1. Co₃INSn₂ (#160): DFT-PBEsol net spin moment 0.14 μB per atom
2. spinel copper cobaltite: DFT-PBEsol (remark: doubtful) DOS near EF (about ±0.4 eV) 0.614 states/eV per atom, spin polarisation near the Fermi level -41.61 %, largest on-site spin moment 0.268 Bohr magnetons